First-principles data

When Co on the Si site (Co$_\text{Si}$) (site 3 of 3) in Si$_{4}$GeSn$_{3}$ [Pmm2, no. 25] (1 in every 16 substituted) is calculated with optPBE-vdW (remark: doubtful: it includes the strain energy of another functional's geometry), the ΔE$_{sub}$ is 0.54 eV.

We ran PBEsol+D3(BJ) on Ge on the O site (Ge$_\text{O}$) (2-fold site) in benitoite-type BaSi$_{4}$O$_{9}$ (1 in every 18 substituted) (remark: doubtful: it includes the strain energy of another functional's geometry) and found that its ΔE$_{sub}$ is 8.51 eV.